Calculated properties

cubic Be13 Sr1 (space group Fm-3c)
functional: r²SCAN
frequency of the highest optical mode at q = 0 neglecting LO–TO splitting: 692 cm-1
wavenumber of the softest optical phonon: 159 cm-1
rms vibrational wavenumber: 485 cm-1

columbite titanium dioxide
functional: HSE06, on the structure from r2SCANh
high-frequency dielectric constant (HSE06): 5.91
experiment: TiO2 (rutile, P42/mnm): electronic permittivity 7.37 (weighted mean over directions)

tetragonal Bi3 In4 Pb1 (space group I4/mcm)
functional: r²SCAN
vF (rms): 6.22 10⁵ m/s
plasma energy along the a direction: 4.38 eV
ωp (E ∥ b): 4.38 eV
c-axis plasma frequency: 2.38 eV

rhombohedral As1 In1 Te3 (space group R3m)
functional: rev-vdW-DF2
cell volume per atom: 29.5 Å³/atom

TaSe5 (space group Cmcm)
functional: r2SCAN, from the optical spectrum
plasma frequency of the conduction electrons: 3.54 eV

monoclinic B2 Er2 Li2 O10 Se1 (space group P21/c)
functional: r²SCAN
cell volume per atom: 10.6 Å³/atom

Li5Cr2V3O10 (space group P-1)
functional: r2SCAN+U
ρ: 4.24 g/cm3
energy above the convex hull of competing phases: 33 meV per atom

triclinic La4 Mg1 O12 Ti3 (space group P-1)
functional: r²SCAN
cell volume per atom: 12.3 Å³/atom

monoclinic Au1 Zr2 (space group C2/m)
functional: r²SCAN
modulus of rigidity: 39 GPa
tensile modulus: 106 GPa

trigonal thallium molybdate, gap: own, wavelength: 2000, pitch: 900, height: 1000
functional: Meep, on r2SCAN+rVV10
efficiency η of a metalens zone (λ = 2000 nm): 42.6 %

KCo2P2 (space group I4/mmm)
functional: r2SCAN with the coupling to phonons
Sommerfeld coefficient γ (r2SCAN, SOC-corrected where applicable): 4.53 mJ/(mol K²)

Cu2MgSiTeSe3 (space group Cm)
functional: r²SCAN
ρ: 4.85 g/cm3
energy above the convex hull of competing phases: 49 meV per atom
cohesive energy Ec: 3.56 eV/atom